Simulation summary

Calculations on Y3PtAgAuIn3 (space group P-6) with DFT (r2SCAN) yield a gold electric field gradient (V$_{zz}$) of 25.6 ×10²¹ V/m², an asymmetry parameter of the electric field gradient at Au of 0.00, an abs(C$_{Q}$) for Au of 339 MHz and a highest Au NQR frequency of 169 MHz. With DFT (r2SCAN), we obtain for LaRhPtIn (space group P$\bar{3}$m1) a platinum electric field gradient (V$_{zz}$) of 3.75 ×10²¹ V/m² and an asymmetry parameter of the electric field gradient at Pt of 0.00. With DFT (r2SCAN), we obtain for Ir2TaSi (space group Cmcm) an iridium electric field gradient (V$_{zz}$) of 9.85 ×10²¹ V/m², an asymmetry parameter of the electric field gradient at Ir of 0.28, an abs(C$_{Q}$) for Ir of 194 MHz, a highest Ir NQR frequency of 98.4 MHz, a tantalum electric field gradient (V$_{zz}$) of -2.25 ×10²¹ V/m² and an asymmetry parameter of the electric field gradient at Ta of 0.77. With r2SCAN+rVV10, we obtain for RbHg$_{2}$Se$_{2}$I (space group Cmcm) a mercury electric field gradient (V$_{zz}$) of -64.5 ×10²¹ V/m² and an asymmetry parameter of the electric field gradient at Hg of 0.13. With DFT (r2SCAN), we obtain for Y2MnAuC (space group P4/mmm) a gold electric field gradient (V$_{zz}$) of 8.99 ×10²¹ V/m², an asymmetry parameter of the electric field gradient at Au of 0.00, an abs(C$_{Q}$) for Au of 119 MHz and a highest Au NQR frequency of 59.4 MHz. Calculations on YScAu$_{2}$Ga$_{2}$ (space group P$\bar{3}$m1) with DFT (r2SCAN) yield a gold electric field gradient (V$_{zz}$) of 25.2 ×10²¹ V/m², an asymmetry parameter of the electric field gradient at Au of 0.00, an abs(C$_{Q}$) for Au of 334 MHz and a highest Au NQR frequency of 167 MHz. Calculations on BaPtIn$_{3}$ (space group P4/nmm) with DFT (r2SCAN) yield a platinum electric field gradient (V$_{zz}$) of -6.96 ×10²¹ V/m² and an asymmetry parameter of the electric field gradient at Pt of 0.00. With DFT (r2SCAN), we obtain for Ca$_{5}$Au$_{2}$Zn (space group I4/mcm) a gold electric field gradient (V$_{zz}$) of -10.4 ×10²¹ V/m², an asymmetry parameter of the electric field gradient at Au of 0.20, an abs(C$_{Q}$) for Au of 138 MHz and a highest Au NQR frequency of 69.6 MHz. Calculations on NiRuIrPt (space group P4mm) with DFT (r2SCAN) yield a nickel electric field gradient (V$_{zz}$) of -1.08 ×10²¹ V/m². Calculations on Ir$_{2}$Pt (space group Immm) with DFT (r2SCAN) yield an iridium electric field gradient (V$_{zz}$) of -2.60 ×10²¹ V/m², an asymmetry parameter of the electric field gradient at Ir of 0.03, an abs(C$_{Q}$) for Ir of 51.3 MHz, a highest Ir NQR frequency of 25.6 MHz, a platinum electric field gradient (V$_{zz}$) of 1.75 ×10²¹ V/m² and an asymmetry parameter of the electric field gradient at Pt of 0.08. Calculations on Co$_{4}$NiPt (space group Pmmm) with DFT (r2SCAN) yield a nickel electric field gradient (V$_{zz}$) of 0.53 ×10²¹ V/m², an asymmetry parameter of the electric field gradient at Ni of 0.05, an abs(C$_{Q}$) for Ni of 2.09 MHz, a highest Ni NQR frequency of 1.04 MHz, a platinum electric field gradient (V$_{zz}$) of -14.1 ×10²¹ V/m² and an asymmetry parameter of the electric field gradient at Pt of 0.71. With r2SCAN+rVV10, we obtain for Y6IrTe5 (space group C2/m) an iridium electric field gradient (V$_{zz}$) of 12.5 ×10²¹ V/m², an asymmetry parameter of the electric field gradient at Ir of 0.04, an abs(C$_{Q}$) for Ir of 247 MHz and a highest Ir NQR frequency of 123 MHz. Calculations on Ca2IrPd3Ga4 (space group P-4m2) with DFT (r2SCAN) yield an iridium electric field gradient (V$_{zz}$) of 14.4 ×10²¹ V/m² and an asymmetry parameter of the electric field gradient at Ir of 0.00. With DFT (r2SCAN), we obtain for Fe$_{2}$IrPt (space group I4/mmm) an iridium electric field gradient (V$_{zz}$) of 5.58 ×10²¹ V/m², an asymmetry parameter of the electric field gradient at Ir of 0.00, an abs(C$_{Q}$) for Ir of 110 MHz and a highest Ir NQR frequency of 55.1 MHz. With r2SCAN+rVV10, we obtain for RbK2Au3As2 (space group R-3m) a gold electric field gradient (V$_{zz}$) of -44.5 ×10²¹ V/m², an asymmetry parameter of the electric field gradient at Au of 0.15, an abs(C$_{Q}$) for Au of 589 MHz and a highest Au NQR frequency of 296 MHz. With DFT (r2SCAN), we obtain for Sc$_{2}$Pt$_{2}$Ge$_{3}$ (space group Cmcm) a platinum electric field gradient (V$_{zz}$) of -8.54 ×10²¹ V/m² and an asymmetry parameter of the electric field gradient at Pt of 0.36.